Simulation summary

Task: estimate the ωB97M-V/C-PCM//B3LYP-D4 with no outer waters result for the aqueous complexation reaction [In(H₂O)₆]3+ + C₂H₃N₃ = [In(C₂H₃N₃)(H₂O)₅]3+ + H₂O (ligand, in any protonation state: 1,2,4-triazole) (remark: the same calculation in ωB97M-V/SMD missed its lab check).
Answer: log stability constant (log₁₀ K) at 25 °C 5.0